Computed values

near-interface V_O–N defect in the m-HfO2(001)/a-SiO2 stack, at a depth of 0.5 Å in monoclinic HfO2 from interface 2
functional: r2SCAN
remark: one site in one model; the same calculation in HSE06 missed its lab check
(0/-1) charge transition level above the VBM of monoclinic HfO2: 1.45 eV